First-principles data

crystal  symmetry  system  theory  remark  result
AlH3(N(CH3)3) adsorbed on Al-terminated Al3Ta(110)  -  -  optB88-vdW//rev-vdW-DF2  the same calculation in rev-vdW-DF2 missed its lab check on binding energies  harmonic free energy of adsorption at 10 Pa (200 °C) -0.18 eV; harmonic free energy of adsorption at 10 Pa (300 °C) 0.10 eV; harmonic free energy of adsorption at 10 Pa (400 °C) 0.37 eV
amorphous SiO2 slab with an areal density of 4.1 OH per nm²  -  etch step (*O)3Si(OH) + HF(g) + HF(g) → (*O)2SiF(OH) + *OH + HF(g) (HF breaking the Si-O back bond, with a second HF as the proton's relay), initial d(Si–O) = 1.60, 1.63, 1.64, 1.64 Å at one Si site, 1.45 nm² supercell  HSE06-D3(BJ)//r2SCAN+rVV10  not checked against measurements; one patch of a glass that a learned potential made; one site of one small amorphous model; the surface is metastable, as it has a lower form  co-adsorption energy of both molecules before reaction (negative if bound) -0.90 eV; reaction energy (from the separated reactants to the separated products) -0.95 eV; reaction energy (from the separated reactants to the separated products, at the best site found) -1.56 eV; reaction energy (from the separated reactants to the adsorbed products, before desorption) -1.17 eV
wurtzite ZnO with Li on 8.33% of the cation sites and B on 8.33% of the cation sites  -  stress-free, one quasi-random Zn40Li4B4O48 cell  r2SCAN+rVV10  -  mean Bader charge of Zn 1.29 e; mean Bader charge of Li 0.89 e; mean Bader charge of B 2.41 e; mean Bader charge of O -1.35 e
c-Si  -  Sb_Si center  DD-RSH-CAM  a further charge may be stable; this method missed its lab check  highest stable charge 1 e; lowest stable charge 0.00 e
the reaction NH3* + Cl* → NH2* + HCl* on Si-terminated CoSi2(111)  -  -  r2SCAN+rVV10//rev-vdW-DF2  the same calculation in rev-vdW-DF2 missed its lab check; a lower minimum lies just before the saddle  activation barrier from the separately adsorbed reactants 1.28 eV
pristine molybdenum (110) substrate  -  W atom (bonded to 6 C, and to Mo of the surface) of intact adsorbed W(CO)6, 0.89 nm⁻² coverage  r2SCAN+rVV10  partly dissociated, with a bond stretched by over 18%  shortest bond length W-C 2.01 Å; longest bond length W-C 2.46 Å; bond length W-Mo (to the surface) 2.70 Å; height above the adsorbate-free surface's top heavy atom 2.3 Å
beta-Si3N4  -  C_i center, charge -1, spin 1/2, about Cs symmetry, nucleus: C with 1 N at 1.47 Å and 3 Si at 1.84 to 1.85 Å, part of the defect, 1.47 Å from the atom with the most spin  PBEsol on HSE06 geometries  -  isotropic ¹³C hyperfine coupling a -16.2 MHz; axial ¹³C hyperfine coupling b (A∥ = a + 2b) -2.98 MHz; net spin on the atom (in its Voronoi cell) 0.041 electrons
InGaZnO4 with an amorphous structure  -  O atom (bonded to 1 In, 1 Ga and 2 Zn; 3.43 Å from the defect) at an O vacancy holding one H (charge +1; as H on metal; the missing O was bonded to 1 Ga and 3 Zn; nearest metals Zn at 1.8 Å, Zn at 1.9 Å, Zn at 2.6 Å, Ga at 3.0 Å and In at 3.4 Å)  r2SCAN  not checked against measurements; a learned potential made the glass; without the cell's charged background, about 0.2 eV higher per unit of positive charge; with the core hole its sign may differ  initial-state O 1s binding-energy shift (relative to its element's mean in the defect-free film) 0.73 eV; initial-state O 1s binding-energy shift (relative to the same atom without the defect) 0.02 eV
gas-phase electron-impact dissociative ionization SiCl(OH)3 + e⁻ → OH⁺ + SiCl(OH)2 + 2e⁻  -  -  ωB97M-V//ωB97X-D3(BJ)  not checked against measurements  thermochemical threshold energy at 0 K 18.77 eV
rutile SnO2  P42/mnm  Fe on Sn's site, charge -1, spin 5/2, about D2h symmetry, nucleus: O with 2 Sn at 2.04 Å and 1 Fe at 2.05 Å, 2.05 Å from the atom with the most spin, mean of 2 alike  r2SCAN on HSE06 geometries  in a test radical the isotropic part was over 25% off the all-electron value  isotropic ¹⁷O hyperfine coupling a -15.8 MHz; axial ¹⁷O hyperfine coupling b (A∥ = a + 2b) -2.08 MHz
clean (111) surface of copper  -  HfCl4 adsorbed on a full inhibitor layer of 2,2,6,6-tetramethyl-3,5-heptanedione (enol) (bound by Hthd → C11H19O2* + ½ H2; 1.3 per nm²), less one molecule per cell,, lateral cell area: 1.48 nm²  r2SCAN+rVV10  not checked against measurements  molecular adsorption energy (negative if bound) -1.51 eV
gaseous GeMe(CF3)  -  name: methyl(trifluoromethyl)germanium  ωB97M-V//ωB97X-D3(BJ)  -  Ge 4p share of the orbital emptied by vertical ionization 45 %; Ge 4s share of the orbital emptied by vertical ionization 20 %; C 2p share of the orbital emptied by vertical ionization 17 %; F 2p share of the orbital emptied by vertical ionization 8 %; root-mean-square radius of the orbital emptied by vertical ionization 1.8 Å
interstitially incorporated Si in amorphous MoN  -  seeded in the largest open-volume sites and relaxed, site-averaged  PBEsol on r2SCAN geometries  not checked against measurements; a learned potential made the glass  solution energy (against bulk Si) -0.54 eV
elementary step WOBr3* + * → WOBr2* + Br* on W(110)  -  -  optB88-vdW//rev-vdW-DF2  the same calculation in rev-vdW-DF2 missed its lab check; a bond is so stretched that an adsorbate may be little more than its pieces; the barrier may be too low, as DFT didn't follow the whole path; the path may not begin at the reactant's pose; DFT didn't follow the whole path  activation barrier from the adsorbed reactant 0.11 eV
Cr + Ru system (two neutral atoms in free space)  -  lowest electronic state found, head-on collision, vs. center-of-mass energy  scalar-relativistic ωB97M-V  not checked against measurements  distance of closest approach (at 1 eV) 1.594 Å; distance of closest approach (at 3 eV) 1.515 Å; distance of closest approach (at 10 eV) 1.378 Å; distance of closest approach (at 30 eV) 1.215 Å; distance of closest approach (at 100 eV) 0.998 Å; distance of closest approach (at 300 eV) 0.797 Å
F + Os system (two neutral atoms in free space)  -  lowest electronic state found, head-on collision, vs. center-of-mass energy  scalar-relativistic MP2  not checked against measurements; lacks spin-orbit coupling, which matters here  distance of closest approach (at 1 eV) 1.424 Å; distance of closest approach (at 3 eV) 1.378 Å; distance of closest approach (at 10 eV) 1.268 Å; distance of closest approach (at 30 eV) 1.110 Å; distance of closest approach (at 100 eV) 0.895 Å